formula  symmetry  system  method  remark  magnetization M [Bohr magnetons per atom]
Sr2RhCuO6  -  (100) film, about 10 Å thick  DFT-PBEsol  -  0.19
SmPtSi  I41md  (110) surface, 5.9 Å film  DFT-PBEsol  -  1.93
RuCoNi  C2/m  -  HISS  -  1.58
NpOSe  P4/nmm  -  TASK  -  1.00
UIr₂Ge₂  P4/nmm  (100)-oriented surface, film 6.2 angstroms in thickness  DFT-HSE06  not the ground state  0.42
Fe₅Ni₃B₄  Amm2  -  DFT-PBEsol  -  0.72
PbFCl-type NdSF  -  (001)-oriented surface, film 13.6 angstroms in thickness  DFT-HSE06  -  1.00
SrCrMn₂F₈  Cmmm  -  HISS  not the ground state  1.17
CoPt₃  I4/mmm  (100)-oriented surface, film 3.8 angstroms in thickness  BEEF-vdW  -  0.76
MnFe₅Co₂  Cmm2  (010)-oriented surface, film 5.9 angstroms in thickness  DFT-r2SCAN  doubtful: the cell isn't fully relaxed  2.37
Fr₃FeF₆  Fm3̄m  (110)-oriented surface, film 10.1 angstroms in thickness  sX-LDA  -  0.50
FeCo₃Ge  Cmcm  (001)-oriented surface, film 7.9 angstroms in thickness  optB88-vdW  -  1.35
Co3IrGa4  Pmmm  -  DFT-PBEsol  -  0.05
GdO₂  C2/m  (010)-oriented surface, film 7.8 angstroms in thickness  DFT-HSE06  -  2.33
Pd₂Ni  Immm  (001)-oriented surface, film 12.2 angstroms in thickness  DFT-PBEsol  -  0.54
RbTlLiMnH₆  P3m1  -  DFT (LDA)  -  0.20